Compound & Case & Theory & Remark & ⁶⁷Zn quadrupole coupling C_Q (eQV_zz/h) [MHz] & η (EFG) \\
\hline
InGaZnO$_4$ in a low-density amorphous state at 5.53 g/cm³ & Zn atom (bonded to 4 O at 1.85 to 2.06 Å), undefected host, quenched structure no. 7 & r2SCAN & such values missed their lab check; a learned potential made the glass & -26.0 & 0.61 \\